Calculated properties

Calculations on orthorhombic Na₂MgI₄ in Cmmm, No. 65 with DFT (PBEsol) yield an incompressibility of 13 GPa.

With SevenNet-l3i5 (machine-learned potential), we obtain for triclinic CuFeCl₃I in P1, No. 1 (remark: not the ground state) an incompressibility of 7 GPa.

With MACE-MPA-0 (machine-learned potential), we obtain for orthorhombic Ba₂Lu₂O₅ in Ima2, No. 46 an incompressibility of 94 GPa.

Calculations on cubic Hf₄IrRh₃As₄ in P4̄3m, No. 215 with DFT (r2SCAN) yield an incompressibility of 170 GPa.

With Stillinger-Weber (force field), we obtain for rhombohedral HgZn₂S₂Se in R3m, No. 160 an incompressibility of 77 GPa.

Calculations on Hg2MgSSe2 in P-3m1 (on the lattice of Cd2MgSSe2) with DFT (PBEsol) yield an incompressibility of 80 GPa.

Calculations on tetragonal Hf₂Cu₂SnSiAs₂ in P4̄m2, No. 115 with DFT (r2SCAN) yield an incompressibility of 126 GPa.

Calculations on hexagonal Zr₃Mo₃Ge₂Si in P6̄2m, No. 189 with MACE-MPA-0 (machine-learned potential) yield an incompressibility of 187 GPa.